{"compound": "gas-phase dissociative electron attachment e⁻ + TeCl(NMe2) → TeCl + NMe2⁻", "method": "ωB97M-V//ωB97X-D3(BJ)", "remark": "not checked against measurements", "thermochemical onset at 0 K [eV]": 1.45}
{"compound": "gas-phase dissociative ionization e⁻ + SiMe2(OMe)2 → SiMe2(OMe) + OCH3⁺ (rearranged) + 2 e⁻", "method": "B2GP-PLYP-D3(BJ)//ωB97X-D3(BJ)", "remark": "not checked against measurements", "thermochemical onset at 0 K [eV]": 12.35}
{"compound": "the gas-phase dissociative ionization e⁻ + InH3(AsH3) → InH3⁺ (as loosely held pieces) + AsH3 + 2 e⁻", "method": "PBE0-D3(BJ)//ωB97X-D3(BJ)", "remark": "not checked against measurements", "thermochemical onset at 0 K [eV]": 9.81}
{"compound": "MoF2⁻ formation through loss of neutral NH2 in DEA to gaseous MoF2(NH2)", "method": "ωB97M-V//ωB97X-D3(BJ)", "remark": "not checked against measurements; a ground state's spin is unsure", "thermochemical onset at 0 K [eV]": 2.46}
{"compound": "dissociative electron attachment to gas-phase CdI2 yielding CdI⁻ + I", "method": "CCSD(T)//ωB97X-D3(BJ)", "remark": "not checked against measurements", "thermochemical onset at 0 K [eV]": 0.35}
{"compound": "the gas-phase ion-pair formation e⁻ + TaCl4(dmae) → TaCl4⁻ + dmae⁺ (rearranged) + e⁻", "system": "dmae: 2-dimethylaminoethoxo", "method": "PBE0-D3(BJ)//ωB97X-D3(BJ)", "remark": "not checked against measurements; a ground state's spin is unsure", "thermochemical onset at 0 K [eV]": 7.96}
{"compound": "dissociation of an isolated LuOF molecule into LuF and O⁻ upon capture of a free electron", "method": "B2GP-PLYP-D3(BJ)//ωB97X-D3(BJ)", "remark": "not checked against measurements", "thermochemical onset at 0 K [eV]": 3.69}
{"compound": "gas-phase dissociative electron attachment e⁻ + Te(iPr)F → TeF⁻ + iPr", "method": "PBE0-D3(BJ)//ωB97X-D3(BJ)", "remark": "not checked against measurements", "thermochemical onset at 0 K [eV]": 0.02}
{"compound": "gas-phase dissociative electron attachment e⁻ + ZnEt(NCO) → ZnEt + NCO⁻", "method": "ωB97M-V//ωB97X-D3(BJ)", "remark": "not checked against measurements", "thermochemical onset at 0 K [eV]": 1.07}
{"compound": "gas-phase dissociative electron attachment e⁻ + EtNH2 → CH2NH2⁻ + CH3", "system": "parent molecule: ethylamine", "method": "r²SCAN-D4//ωB97X-D3(BJ)", "remark": "not checked against measurements", "thermochemical onset at 0 K [eV]": 3.85}
{"compound": "the gas-phase dissociative electron attachment e⁻ + Se(vinyl)Cl → Se(vinyl)⁻ + Cl", "method": "CCSD(T)//ωB97X-D3(BJ)", "remark": "not checked against measurements", "thermochemical onset at 0 K [eV]": 0.43}
{"compound": "the gas-phase dissociative electron attachment e⁻ + Zn(CH2Ph)Cl → ZnCl + CH2Ph⁻", "method": "PBE0-D3(BJ)//ωB97X-D3(BJ)", "remark": "not checked against measurements", "thermochemical onset at 0 K [eV]": 1.70}
{"compound": "gas-phase dissociative ionization e⁻ + HfMe4 → HfMe3⁺ + CH3 + 2 e⁻", "method": "CCSD(T)//ωB97X-D3(BJ)", "remark": "not checked against measurements", "thermochemical onset at 0 K [eV]": 9.77}
{"compound": "gas-phase ion-pair formation e⁻ + GeEt → Ge⁻ + C2H5⁺ + e⁻", "method": "ωB97M-V//ωB97X-D3(BJ)", "remark": "not checked against measurements", "thermochemical onset at 0 K [eV]": 9.26}
{"compound": "gas-phase dissociative electron attachment e⁻ + SeHPh → SeH + Ph⁻", "method": "CCSD(T)//ωB97X-D3(BJ)", "remark": "not checked against measurements", "thermochemical onset at 0 K [eV]": 2.06}
{"compound": "the gas-phase dissociative ionization e⁻ + Mo(CO)3 → Mo(CO)2 + CO⁺ + 2 e⁻", "method": "B2GP-PLYP-D3(BJ)//ωB97X-D3(BJ)", "remark": "not checked against measurements; a ground state's spin is unsure", "thermochemical onset at 0 K [eV]": 16.79}
{"compound": "gas-phase dissociative ionization e⁻ + MoO2Cl(OEt) → MoO2Cl + OEt⁺ (rearranged) + 2 e⁻", "method": "PBE0-D3(BJ)//ωB97X-D3(BJ)", "remark": "not checked against measurements", "thermochemical onset at 0 K [eV]": 10.47}
{"compound": "gas-phase DI channel e⁻ + OsCl4 → 2e⁻ + OsCl3⁺ + Cl", "method": "ωB97M-V//ωB97X-D3(BJ)", "remark": "not checked against measurements; a ground state's spin is unsure", "thermochemical onset at 0 K [eV]": 11.61}
{"compound": "gas-phase dissociative electron attachment e⁻ + GaMe(NMe2)2 → Ga(NMe2)2 + CH3⁻", "method": "B2GP-PLYP-D3(BJ)//ωB97X-D3(BJ)", "remark": "not checked against measurements", "thermochemical onset at 0 K [eV]": 3.28}
{"compound": "gas-phase dissociative electron attachment e⁻ + AlPhCl2 → AlPhCl + Cl⁻", "method": "ωB97M-V//ωB97X-D3(BJ)", "remark": "not checked against measurements", "thermochemical onset at 0 K [eV]": 1.63}
{"compound": "gas-phase dissociative electron attachment e⁻ + AsCl2(NEt2) → AsCl2 + NEt2⁻", "method": "B2GP-PLYP-D3(BJ)//ωB97X-D3(BJ)", "remark": "not checked against measurements", "thermochemical onset at 0 K [eV]": 1.92}
{"compound": "gas-phase dissociative ionization e⁻ + CrCp2 → CrCp⁺ + Cp + 2 e⁻", "method": "B2GP-PLYP-D3(BJ)//ωB97X-D3(BJ)", "remark": "not checked against measurements", "thermochemical onset at 0 K [eV]": 10.27}
{"compound": "gas-phase dissociative electron attachment e⁻ + ZnCl(OtBu) → ZnCl + OtBu⁻", "method": "ωB97M-V//ωB97X-D3(BJ)", "remark": "not checked against measurements", "thermochemical onset at 0 K [eV]": 1.84}
{"compound": "gas-phase DI channel e⁻ + CClI3 → 2e⁻ + CClI2⁺ + I", "method": "CCSD(T)//ωB97X-D3(BJ)", "thermochemical onset at 0 K [eV]": 9.19}
{"compound": "the gas-phase ion-pair formation e⁻ + ZrCl3(OCH2CF3) → ZrCl2(OCH2CF3)⁺ (rearranged) + Cl⁻ + e⁻", "method": "PBE0-D3(BJ)//ωB97X-D3(BJ)", "remark": "not checked against measurements", "thermochemical onset at 0 K [eV]": 8.28}
{"compound": "the gas-phase dissociative ionization e⁻ + SbHCl2 → SbHCl + Cl⁺ + 2 e⁻", "method": "ωB97M-V//ωB97X-D3(BJ)", "remark": "not checked against measurements", "thermochemical onset at 0 K [eV]": 16.26}
{"compound": "the gas-phase dissociative ionization e⁻ + P(SH)2 → P(SH)⁺ + SH + 2 e⁻", "method": "B2GP-PLYP-D3(BJ)//ωB97X-D3(BJ)", "remark": "not checked against measurements", "thermochemical onset at 0 K [eV]": 10.95}
{"compound": "the gas-phase dissociative electron attachment e⁻ + Zn(tBu) → Zn + tBu⁻", "method": "B2GP-PLYP-D3(BJ)//ωB97X-D3(BJ)", "remark": "not checked against measurements", "thermochemical onset at 0 K [eV]": 0.41}
{"compound": "gas-phase dissociative electron attachment e⁻ + GaMe2Br → GaMeBr⁻ + CH3", "method": "r²SCAN-D4//ωB97X-D3(BJ)", "remark": "not checked against measurements", "thermochemical onset at 0 K [eV]": 1.07}
{"compound": "gas-phase ion-pair formation e⁻ + InF3(NCMe) → InF3⁻ + MeCN⁺ + e⁻", "system": "NCMe: acetonitrile", "method": "PBE0-D3(BJ)//ωB97X-D3(BJ)", "remark": "not checked against measurements", "thermochemical onset at 0 K [eV]": 10.40}
{"compound": "gas-phase reaction e + Mn(CO)5 → CO⁺ + Mn(CO)4 + 2e", "method": "PBE0-D3(BJ)//ωB97X-D3(BJ)", "remark": "not checked against measurements; the double hybrid and the other functionals disagree; a ground state's spin is unsure", "thermochemical onset at 0 K [eV]": 15.82}
{"compound": "formation of [CHF2]⁻ together with rearranged [OCH3]⁺ by electron impact on CHF2OCH3(g)", "system": "parent molecule: difluoromethyl methyl ether", "method": "r²SCAN-D4//ωB97X-D3(BJ)", "remark": "not checked against measurements", "thermochemical onset at 0 K [eV]": 10.92}